First-principles data

IrPdGa$_2$ (P4/mmm), Ir-193 Moessbauer spectrometry by r²SCAN → quadrupole splitting (QS) at the Ir site 1.73 mm/s, electric field gradient V$_{zz}$ at Ir 11.2 ×10²¹ V/m², quadrupole asymmetry parameter for iridium 0.00
Cu$_4$Ga$_3$AlSe$_8$ (P1) by r²SCAN → polaronic hole mass 0.56 m₀
Ba$_3$SrZn$_2$W$_2$O$_{12}$ (R3m), calculated at 300 K by r²SCAN → median v$_g$ of heat-carrying phonons 2.2 km/s
Ir$_2$InGa (P4/mmm), Ir-193 Moessbauer spectrometry by r²SCAN → quadrupole splitting (QS) at the Ir site 1.37 mm/s, electric field gradient V$_{zz}$ at Ir 8.88 ×10²¹ V/m², quadrupole asymmetry parameter for iridium 0.00
I-42d AgAlSe$_2$(101) covered by I-42d MgGeAs$_2$(101), coincidence cell 3 by r2SCAN+rVV10 → reversible work per unit area to separate the interface into two free surfaces 0.74 J/m2, potential energy step across the interfacial dipole layer -0.66 eV
CeZrMoO$_6$ (P4$_2$nm) by r2SCAN + SOC → μ$_{orb}$ of Ce (spins ∥ c) -0.112 Bohr magnetons, μ$_{orb}$ of Zr (spins ∥ c) 0.000 Bohr magnetons, μ$_{orb}$ of Mo (spins ∥ c) -0.085 Bohr magnetons, local orbital moment on Ce for spin quantisation along the a axis -0.106 Bohr magnetons, local orbital moment on Zr for spin quantisation along the a axis -0.003 Bohr magnetons, local orbital moment on Mo for spin quantisation along the a axis -0.092 Bohr magnetons
Ca$_3$Pt$_6$Si$_2$ (Im-3m) by r²SCAN → computed E$_{gap}$ 0.00 eV
HgNbBr$_6$ (C2/m) by r2SCAN+rVV10 shifted to the HSE06 gap → α$_{direct}$ at λ = 589 nm 17 per μm
Ti$_6$InAl (P-6m2) by r²SCAN → Weiss temperature θ$_W$ -421 K
aluminate sodalite Ca$_4$Al$_6$O$_{12}$S, calculated at 300 K by r²SCAN → percentage contribution of four-phonon processes to the scattering of heat-carrying phonons 16, coherences' conductivity κ$_C$ as a percentage of total lattice thermal conductivity 11
La5PdCu2 (I4/mcm) by r²SCAN → worst-axis resistivity scaling figure of merit ρ$_0$ × λ 41.3 ×10⁻¹⁶ Ω m²
Y$_8$Pd$_2$Au (C2/m) by r²SCAN → absolute value of eQV_zz/h at the gold nucleus 70.8 MHz, Au NQR frequency ν$_{NQR}$ (highest line) 40.7 MHz
Rb$_2$BiMoO$_4$(PO$_4$) (Ibca), calculated at 300 K by r²SCAN → heat-capacity-weighted anharmonic linewidth-to-frequency ratio in percent 5.1
P2$_1$/m PbTi$_3$O$_7$(100)/P2$_1$/m Bi$_2$In$_4$S$_9$(001) by r2SCAN+rVV10 with HSE06 band edges (remark: this method missed its lab check) → conduction band offset E$_c$(PbTi$_3$O$_7$) − E$_c$(Bi$_2$In$_4$S$_9$) 0.25 eV
Ca$_4$TiN$_4$ (P-1), holes in the valence band by HSE06 + SOC → maximum PF/τ at 600 K 17 ×10¹⁰ W/(m K² s), maximum PF/τ at 900 K 22 ×10¹⁰ W/(m K² s)
Ca$_4$SnP (P4/mmm) by r²SCAN → density of states at the Fermi level 0.19 per eV per atom
Fe$_{14}$GaGe (Cmmm) by r2SCAN + SOC → magnetocrystalline anisotropy K 0.29 MJ/m³, E$_{MCA}$ 0.025 meV per magnetic atom, anisotropy field 0.33 T, magnetic hardness parameter 0.27, BH_max limit 496 kJ/m³
MgCm$_2$IrO$_6$ (P2$_1$/c), Ir-193 Moessbauer spectrometry by r²SCAN → quadrupole splitting (QS) at the Ir site -3.86 mm/s, electric field gradient V$_{zz}$ at Ir -24.7 ×10²¹ V/m², quadrupole asymmetry parameter for iridium 0.28
IrMoSe$_4$ (P1) by r2SCAN+rVV10 → stiffness coefficient c$_{24}$ 3.4 GPa, stiffness coefficient c$_{25}$ 0.5 GPa, stiffness coefficient c$_{26}$ 0.2 GPa, stiffness coefficient c$_{34}$ 28.2 GPa, stiffness coefficient c$_{35}$ -0.1 GPa, stiffness coefficient c$_{36}$ -1.9 GPa
Ba$_3$In$_2$O$_6$ (I4/mmm), magnesium atom occupying an indium lattice site ($\mathrm{Mg_{In}}$), growth conditions giving the lowest defect formation energy by r2SCAN with HSE06 band edges → E$_{form}$ (E$_F$ at midgap) 0.63 eV
Y2(CO3)3 (I213), Ca on Y's site, in the growth that favours it most by r2SCAN with HSE06 band edges (remark: further charges may be stable) → E$_{form}$ (E$_F$ at midgap) -0.41 eV
Na$_3$MoCl$_6$ (sodium hexachloromolybdate(III)) (P-31c) by r2SCAN + SOC → μ$_{orb}$ of Cl (spins ∥ c) 0.002 Bohr magnetons, orbital magnetic moment of chlorine with spins along [1 −1 0] 0.002 Bohr magnetons
HgCd$_3$S$_4$ (Pmn2$_1$) by HSE06 + SOC → intrinsic electrical conductivity divided by the relaxation time at 900 K 0.00011 ×10¹⁸ per Ω m s
LuBiO3 (C2/c), interstitial O, in the growth that favours it most by r2SCAN with HSE06 band edges → E$_{form}$ (E$_F$ at midgap) 1.08 eV
orthorhombic perovskite-type LaScO$_3$(010) covered by Mo(110) by r2SCAN+rVV10 with HSE06 band edges → E$_c$ − E$_F$ at the interface 2.21 eV
Ia-3 In$_2$O$_3$(100) covered by Fm-3m NbN(100) by r2SCAN+rVV10 → d$_{min}$ (film–substrate) 1.73 Å, dipole potential step across the interface -2.38 eV
Y3WB7 (Cmcm) by HSE06 + SOC → intrinsic Seebeck coefficient along the a axis at 300 K -37 μV/K, S$_b$ (undoped, 600 K) -10 μV/K, S$_b$ (undoped, 900 K) -12 μV/K
CoAuS$_2$ (R-3m) by GW (G0W0 from r2SCAN) → computed min. direct gap 1.58 eV, VBM quasiparticle weight Z 0.76, Z$_{CBM}$ 0.71, bandgap calculated with spin–orbit coupling (SOC) 0.88 eV, computed lowest direct bandgap including spin-orbit interaction 1.58 eV
Hf$_4$Co$_3$Ir (R-3m), Ir-193 Moessbauer spectrometry by r²SCAN → quadrupole splitting (QS) at the Ir site -0.32 mm/s, electric field gradient V$_{zz}$ at Ir -2.10 ×10²¹ V/m², quadrupole asymmetry parameter for iridium 0.00
Se$_{72}$Ga$_{12}$As$_{10}$Ge$_6$ glass by r²SCAN → ε(0) 11.131
β-VO(SO4) (Pnma), at 600 K by r2SCAN+U → percentage contribution of four-phonon processes to the scattering of heat-carrying phonons 21, coherences' conductivity κ$_C$ as a percentage of total lattice thermal conductivity 25
wurtz-kesterite Ag$_2$FeSiS$_4$ by r²SCAN → √⟨u_a²⟩ of Ag at 298 K 0.151 Å, rms displacement of Ag along the b axis at 298 K 0.179 Å, rms displacement of Ag along c at 298 K 0.164 Å, √⟨u_a²⟩ of Fe at 298 K 0.115 Å, rms displacement of Fe along the b axis at 298 K 0.114 Å, rms displacement of Fe along c at 298 K 0.121 Å